Simulation summary

Calculations on an O atom (bonded to 4 Ga; to 3 Ga without the defect; 2.99 Å from the defect) at an O vacancy (charge 0; the missing O was bonded to 3 Ga; nearest metals Ga at 1.4 Å, Ga at 1.5 Å, Ga at 2.3 Å, Ga at 3.2 Å and Ga at 3.6 Å) in amorphous-phase Ga2O3 with LAK on r2SCAN geometries (remark: such values missed their lab check; a learned potential made the glass) yield a ¹⁷O NMR quadrupolar coupling parameter C_Q of -3.00 MHz.
With r2SCAN, we obtain for an O atom (bonded to 2 In and 1 Ga at 1.86 to 2.19 Å) in InGaZnO4 (amorphous, low density, 5.24 g/cm³) (defect-free, melt-quenched sample 8) (remark: such values missed their lab check; a learned potential made the glass) a ¹⁷O NMR quadrupolar coupling parameter C_Q of 4.06 MHz and a quadrupole asymmetry parameter η of 0.74.
With rev-vdW-DF2//r2SCAN+rVV10, we obtain for HfCl4 adsorbed on a full inhibitor layer of trimethoxy(propyl)silane (bound by Si(nPr)(OMe)3 + H* → SiC5H13O2* + CH4O; 2.0 per nm²) on amorphous TiO2 with 4.1 OH per nm² (1.46 nm² cell) (remark: not checked against measurements; it binds more strongly between the inhibitors; one patch of a glass that a learned potential made) a molecular adsorption energy (negative if bound) of -1.22 eV.
Calculations on an O atom (bonded to 1 In and 2 Ga; 3.84 Å from the defect) at an O vacancy holding two H (charge +2; as one H on metal and a hydroxyl; the missing O was bonded to 1 In and 2 Ga; nearest metals Ga at 1.6 Å, In at 2.1 Å, Ga at 2.7 Å, Ga at 3.0 Å and In at 3.2 Å) in amorphous In-Ga oxide (In:Ga = 1:1) with HSE06 on r2SCAN geometries (remark: such values missed their lab check; a learned potential made the glass) yield a ¹⁷O NMR quadrupolar coupling parameter C_Q of 5.03 MHz.
Calculations on a polar o-phase (Pca21) HfO2 (001) film with 6 layers of metal ions and vacuum on both sides (polar axis [001], (1×2) surface cell of 52 Å² with 1 × (F⁻ adsorbed on the P+ surface, F substituted for O on the P− surface)) with LDA on r2SCAN+rVV10 geometries (remark: not checked against measurements) yield an E_rel of the parent crystal (reference: bulk monoclinic P21/c) of 48.6 meV per cation and a vacuum level offset ΔE_vac (positive polar face minus negative polar face) of -0.25 eV.
With scalar-relativistic CCSD(T), we obtain for a pair of neutral Lu and Tl atoms in vacuum (zero of energy at infinitely separated atoms, lowest electronic state obtained) (remark: not checked against measurements; lacks spin-orbit coupling, which matters here) a two-body interaction energy at 2 Å separation of 5.065 eV, a two-body interaction energy at 2.2 Å separation of 1.480 eV, a two-body interaction energy at 2.4 Å separation of -0.281 eV and a two-body interaction energy at 2.6 Å separation of -1.076 eV.
With scalar-relativistic CCSD(T), we obtain for an isolated pair of neutral Cl and Pt atoms (lowest electronic state found, relative to the separate atoms) (remark: not checked against measurements) a two-body interaction energy at 0.45 Å separation of 2536.4 eV, a two-body interaction energy at 0.5 Å separation of 1831.5 eV, a two-body interaction energy at 0.6 Å separation of 1020.9 eV, a two-body interaction energy at 0.7 Å separation of 604.2 eV, a two-body interaction energy at 0.8 Å separation of 362.4 eV and a two-body interaction energy at 0.9 Å separation of 218.6 eV.
With optB88-vdW//rev-vdW-DF2, we obtain for the reaction Al(C2H5)(MeCp)* → Al(C2H5)* + (MeCp)* on Al/Sc-terminated Al3Sc(111) (remark: the same calculation in rev-vdW-DF2 missed its lab check) an ETS − EIS, with the adsorbed reactant as initial state of 0.11 eV.
Calculations on the gas-phase dissociative electron attachment e⁻ + InMe(SiMe3) → In(SiMe3) + CH3⁻ with ωB97M-V//ωB97X-D3(BJ) (remark: not checked against measurements) yield a thermodynamic threshold (T = 0 K) of 1.42 eV.
Calculations on an Al atom (bonded to 5 O at 1.75 to 2.18 Å; 0.1 Å into the amorphous InGa3Zn2O8 from the interface) in a stack of amorphous InGa3Zn2O8 capped with amorphous Al2O3 with PBEsol ΔSCF on HSE06 geometries (remark: atoms' shifts narrowly missed their lab check; one small model of the interface; the frozen core made Al's shifts 12% off in test molecules; includes this model's interface dipole) yield an Al 2p core-electron binding energy shift (ΔCEBE), with the a-Al2O3 interior average set to zero of -0.48 eV, an initial-state (IS) term of the Al 2p core-level shift (CLS) with the mean line inside the amorphous Al2O3 taken as zero of -0.30 eV and a total minus initial-state Al 2p core-level shift (both relative to the mean line inside the amorphous Al2O3) of -0.18 eV.
With transition-state theory on RPBE with r2SCAN+rVV10's prefactor, we obtain for a single Cu adatom at an Ta-substituted A-type step of Cu(111), with every second edge atom replaced by Ta (remark: the same calculation in r2SCAN+rVV10 missed its lab check on barriers; the added element's arrangement is assumed) an interlayer mass-transport rate per path, hopping mechanism, downward, at 25 °C of 3e+08 s⁻¹, an interlayer mass-transport rate per path, hopping mechanism, downward, at 100 °C of 1.9e+09 s⁻¹, an interlayer mass-transport rate per path, hopping mechanism, downward, at 250 °C of 1.5e+10 s⁻¹ and an interlayer mass-transport rate per path, hopping mechanism, downward, at 400 °C of 4.7e+10 s⁻¹.
With r2SCAN ΔSCF on r2SCAN+rVV10 geometries, we obtain for a Cl atom (in Cl2HSi; bonded to Si, and to Zr of the surface; one of 2 alike) of reacted SiHCl3 (split into Cl2HSi (on O and Zr) and Cl (on Zr)) on bare monoclinic ZrO2(-111) (coverage 0.75 per nm²) (remark: not checked against measurements; other products may be lower) a Cl 2p3/2 core-level shift with respect to Si-bound Cl in gaseous SiHCl3 of -1.06 eV, a Cl 2p3/2 binding-energy shift excluding final-state relaxation, relative to Cl bound to Si in gaseous SiHCl3 of 0.26 eV and a Cl 2p3/2 final-state shift (screening part only) vs. Si-bonded Cl in SiHCl3(g) of -1.32 eV.
With ωB97X-D3(BJ), we obtain for gaseous 2-C4F8⁻ (doublet, anion of: (E)-octafluoro-2-butene) (remark: the ion is twisted about the double bond) a zero-point energy EZP of 1.158 eV.
With ωB97X-D3(BJ), we obtain for gaseous AlMe2(NMe2) (name: (dimethylamido)dimethylaluminium) a distance from central Al to ligand C of 1.955 Å, an interatomic distance d(Al-N) of 1.781 Å, a carbon–aluminum–carbon angle of 125 degrees and a C–Al–N interatomic angle of 118 degrees.
With HSE06 on r2SCAN geometries, we obtain for an In atom (bonded to 6 O at 2.18 to 2.35 Å) in amorphous InGaZnO_x (In/Ga/Zn molar ratio 3/1/2) (defect-free, melt-quenched sample 6) (remark: such values missed their lab check, which had only other elements; a learned potential made the glass) a ¹¹⁵In C_Q of 194 MHz.
With r2SCAN, we obtain for a vacancy of As next to a vacancy of Ga in zinc-blende GaAs [F-43m] (charge -2, atom: Ga with 3 As at 2.51 to 2.63 Å and 1 Ga at 2.92 Å, 2.0 Å from the defect) a ground-state q_Bader(Ga) of 0.46 e and a change in Ga Bader charge relative to the perfect crystal of -0.21 e.
With harmonic transition-state theory on r2SCAN+rVV10//rev-vdW-DF2, we obtain for dissociation of adsorbed HCO into adsorbed CO and an adsorbed H atom on Ni-terminated δ-Ni2Si(100) (axes b < a < c) (remark: the same calculation in rev-vdW-DF2 missed its lab check on barriers) a log10 kf(200 °C) in s⁻¹ of 3.3, a log10 kf(300 °C) in s⁻¹ of 5.1, a log10 kf(400 °C) in s⁻¹ of 6.4 and a log₁₀(k_−1/s⁻¹), reverse step, per site with θ = 1 for each reacting adsorbate, T = 300 °C of -3.8.
With r2SCAN ΔSCF on HSE06 geometries, we obtain for a C atom (bonded to 1 O at 1.49 Å and 3 Si at 1.86 to 1.95 Å; 0.7 Å into the 4H-SiC from the interface at the C face (000-1) of 4H-SiC) in a stack of SiO2 on the polar faces of 4H-SiC (remark: atoms' shifts narrowly missed their lab check; one small model of the interface) a C 1s core-electron binding energy shift (ΔCEBE), with the 4H-SiC interior average set to zero of 1.72 eV.
With r2SCAN on r2SCAN+rVV10 geometries, we obtain for a C atom (in C13H17HfO; bonded to 3 C and Hf; one of 2 alike) of the adsorbed product of the step N-H* + Hf(MeCp)2Me(OMe) → N-Hf(MeCp)2(OMe)* + CH4 on β-Si3N4 (0001) facet functionalized with NH2 at 6.0/nm² and NH at 6.0/nm² (adsorbed at an areal density of 0.67/nm²) (remark: the product may have lower forms) a Bader atomic charge q(C) in the electronic ground state of -0.13 e, a Bader charge on C in the core-hole state, including the charge of the hole of -1.25 e, a number of electrons gained by the adsorbate on core-hole formation from Bader analysis, which overestimates the charge transfer of 0.13 and a full span of initial-state C 1s XPS shifts within the set of like atoms (highest − lowest) of 0.08 eV.
With PBE0-D3(BJ)//ωB97X-D3(BJ), we obtain for gaseous MoBr2(CO)2 (name: dibromodicarbonylmolybdenum) (remark: the singlet is spin-contaminated, so the true gap is probably about twice this) a singlet–triplet electronic energy gap (ES − ET) of 0.20 eV.
Calculations on the first transition state in the aqueous cleavage of the Si-N bond of Si(OH)3-NHSi(OH)3 (a cluster model of silicon nitride) by acid hydrolysis with H3O⁺ (3 further explicit waters, etchant at 1 mol/L, associative path; at this point: Si-O forms) with B3LYP-D4/C-PCM yield an internuclear distance of the scissile Si–N bond to the leaving group of 1.879 Å, an absolute value of the imaginary frequency of 119 cm⁻¹, an incipient Si–O bond length of 2.370 Å and an attack angle relative to the bond to the leaving group of 176 degrees.
With r2SCAN, we obtain for a free-standing [100] NW (diameter 1.06 nm) of niobium (Nb) [#229] (16 atoms per unit cell, T = 300 K, transport along the wire axis, projected onto atomic spheres) (remark: magnetic here, unlike the bulk, perhaps spuriously; another spin state competes; the k-mesh may miscount a channel) a fraction of the ballistic conductance carried by undercoordinated atoms of 86.0 %.
With B2GP-PLYP-D3(BJ)//ωB97X-D3(BJ), we obtain for vapor-phase SnF2(OH)2 splitting into neutral SnF2(OH) and OH fragments (remark: not checked against measurements) a bond dissociation energy (BDE) at 0 K of 3.67 eV.
With BEEF-vdW on rescaled rev-vdW-DF2 geometries, we obtain for near-surface diffusion of atomic H into the Mo(110) slab (14.3 hydrogen adatoms per square nanometer (8 per cell), all left on the surface but the most weakly bound, which moves from its best surface site to its best buried site no deeper than 2.15 Å) (remark: not checked against measurements; the saddle leads to a state with another adatom moved) an overall activation energy (no ZPE) of 1.17 eV.
With r2SCAN+rVV10, we obtain for the reaction Si-CH3 + HCl → Si-Cl + CH4 of one molecule with one Si-CH3 bond in hydrogenated a-SiCN containing 39 atom % H (Si36N22C28H54 supercell) (for cleavage of one typical Si–C bond of length 1.87 Å, Si center bound to 4 C, departing C bound to 3 H and 1 Si, angles at C of 111°, 111° and 112° to the bond) (remark: not checked against measurements; the glass is a bond-switching model) an energy of the molecular precursor state relative to the gas-phase molecule plus the empty glass of -0.61 eV.
Calculations on gaseous TeCl(NEtMe) (name: chloro(ethylmethylamido)tellurium) with CCSD(T)//ωB97X-D3(BJ) (remark: not checked against measurements; the ion is at best metastable) yield an adiabatic ionization energy of 7.79 eV.
With ωB97M-V//ωB97X-D3(BJ), we obtain for gaseous FeF3 (name: iron trifluoride) (remark: not checked against measurements) a VIE of 13.47 eV, an adiabatic ionization energy of 12.77 eV, an EA_v of 3.17 eV, an adiabatic electron affinity of 3.51 eV and an anion VDE of 3.92 eV.
With HSE06 on r2SCAN geometries, we obtain for a Zn atom (bonded to 4 O at 1.93 to 2.12 Å) in amorphous Ga-Zn-O with Ga:Zn = 1:2 (defect-free, melt-quenched sample 1) (remark: such values missed their lab check; a learned potential made the glass) a nuclear quadrupole coupling constant C_Q of ⁶⁷Zn of 19.8 MHz.
Calculations on an O atom (bonded to 2 In and 2 Zn; 2.65 Å from the defect) at interstitial H (charge -1; as H on metal; nearest metals Zn at 1.5 Å, In at 2.2 Å, Zn at 2.5 Å, In at 2.6 Å and Zn at 2.8 Å) in amorphous In-Zn oxide (In:Zn = 1:2) with r2SCAN (remark: such values missed their lab check; a learned potential made the glass; usually not the lowest form at this charge; includes a lasting rearrangement of the glass) yield a ¹⁷O NMR quadrupolar coupling parameter C_Q of -3.75 MHz and a quadrupole asymmetry parameter η of 0.62.
Calculations on gaseous Ru(acac)(cod)⁺ (cation of: (acetylacetonato)(1,5-cyclooctadiene)ruthenium) with ωB97M-V//ωB97X-D3(BJ) yield a multiplicity of the electronic ground state of 3.
Calculations on the dissociation of Si(SiCl3)Cl into Si(SiCl3) and Cl in the gas phase with ωB97M-V//ωB97X-D3(BJ) (remark: not checked against measurements) yield a bond dissociation energy (BDE) at 0 K of 4.27 eV.
Calculations on the band of the symmetric Si-H stretch of SiH2 bonded to Cl and Ge (one mode per cell) at the reacting site after the step SiH2Cl2(g) → SiH2Cl* + Cl* (at two bonded surface atoms (bare Ge and bare Ge)) on (110)-oriented silicon with hydrogen surface termination outside the reaction site (simulation cell of 1.3 nm²) with r2SCAN+rVV10 (remark: the product may have lower forms) yield a mean bond distance of the stretching bonds of 1.481 Å and a bond-parallel Cartesian force constant k∥ between the two bonded atoms of 17.1 eV/Å².